First-principles data

monoclinic Ba₄SrMg₃Si₄ (Pm, monoclinic)
functional: PBEsol+D3(BJ)
remark: doubtful: it includes the strain energy of another functional's geometry
enthalpy of mixing ΔH_mix from the Pnma end members BaSrSi and BaMgSi: 22.95 meV per atom

monoclinic Ba₄Sr₃MgSi₄ (Pm, monoclinic)
functional: LAK
remark: doubtful: it includes the strain energy of another functional's geometry
enthalpy of mixing ΔH_mix from the Pnma end members BaSrSi and BaMgSi: 21.98 meV per atom